## Bi2Te3 (space group R-3m), sheet, 2 layers
PBE+D3(BJ) results
electron effective mass: 0.08 m_e

## W2MoS3Se3, sheet
LDA results
remark: doubtful
ionization potential: 5.6 eV

## Fe3Al2Si3 (space group #2), point defect Bi_{Si} (11-fold site), 1/12 substitution
PBEsol results
net spin moment of the cell: 0.996 μB
largest spin moment on one atom: 0.363 μB

## MgSc7 (space group #187), point defect H_{i}⁰, in the scandium-rich limit, using a cell of 24 atoms
LDA results
formation energy: -1.0 eV

## TaC (tantalum(IV) carbide) (space group #186)
PET-OMat-S (machine-learned potential) results
formation energy: -0.1 eV/atom
experimental value: TaC (Fm-3m): formation enthalpy = -34.3 kcal/mol (298 K)

## ilmenite cadmium metastannate, (11-20) face, 8.2 Å thick layer
r2SCAN+D3(BJ) results
ionization potential: 7.1 eV

## rocksalt sodium fluoride (space group #225), (001) face, 11.7 Å thick layer
HSE06@PBE results
computed band gap: 7.7 eV
experimental value: bulk NaF (Fm-3m): band gap = 11.5 eV (approximate value)

## matlockite-type BaFCl, point defect S_{Cl}, 1/8 substitution
LDA results
net spin moment of the cell: 1 μB
largest spin moment on one atom: 0.844 μB

## SnSSe (space group #156), point defect P_{Se} (site 2 of 3), 1/12 substitution
PBE+D3(BJ) results
remark: doubtful: the moment doesn't fit the electron count, so bands are partly filled on this k-mesh
net spin moment of the cell: 0.778 μB
largest spin moment on one atom: 0.109 μB

## D022 TiAl3 (space group I4/mmm)
MACE-MPA-0 (machine-learned potential) results
formation energy: -0.4 eV/atom
experimental value: formation enthalpy = -34 kcal/mol

## YPbPS (space group #123), (110) face, 11.6 Å thick layer
PET-OMat-S (machine-learned potential) results
surface energy: 0.4 J/m2

## ordered NiGe0.5Si0.5 (space group #4), (001) face, 9.2 Å thick layer
r²SCAN results
work function: 4.6 eV